DFT results

Heusler VMn2Al in Fm-3m, #225, (110) surface plane, 8.1 Å thick film | DFT (PBEsol) (remark: doubtful) | net magnetization 0.71 μB/atom
Ti3CuAl2 in P2/m | DFT (PBE) | net magnetization 0.10 μB/atom
HfZrVSe6 in P3m1, #156 | DFT (LDA) | net magnetization 0.20 μB/atom
Li2CrF6 in P42/mnm, #136, (100) surface plane, 9.1 Å thick film | DFT (PBEsol) | net magnetization 0.22 μB/atom
FeCoNi in P3m1, #156, (11-20) surface plane, 3.8 Å thick film | DFT (PBE) | net magnetization 1.79 μB/atom
Co2Pd, (001)-oriented slab, parent-cubic {110} orientation, thickness of about 12 Å, with replacement of the outermost cobalt by nickel | DFT (PBE) | net magnetization 1.06 μB/atom
MnSe in Fm-3m, #225, (001) surface plane, 10.5 Å thick film | DFT (PBE) (remark: not the ground state) | net magnetization 2.32 μB/atom
VCl3 in R-3, #148, 2D sheet, 1-layer | DFT (r2SCAN) | net magnetization 0.50 μB/atom
Fe3Co2Ni in P4/mmm, #123, (110) surface plane, 8.0 Å thick film | vdW-DF | net magnetization 2.07 μB/atom
CoCu2, (001) film, about 11 Å thick, with Ag for the outermost Cu | DFT (PBEsol) | net magnetization 0.56 μB/atom
FeCoPt2 in Pmmm, #47, (110) surface plane, 4.4 Å thick film | DFT (PBEsol) | net magnetization 1.50 μB/atom
L21 Co2FeSi, (110) surface plane, 4.0 Å thick film | DFT (LDA) | net magnetization 1.23 μB/atom
GdErV2O8 in I-4m2, #119 | DFT (PBE) | net magnetization 0.83 μB/atom
Fe in Im-3m, #229, (110) surface plane, 13.6 Å thick film | DFT (PBEsol) | net magnetization 2.17 μB/atom
CoPd in Pmmm, #47, (110) surface plane, 6.4 Å thick film | DFT (r2SCAN) | net magnetization 1.18 μB/atom
FeCo2Ni2, (100)-oriented slab, slab thickness of about 11 Å, indexed in the ordered cell, Co atoms nearest the surface replaced with Cu | DFT (r2SCAN) | net magnetization 1.31 μB/atom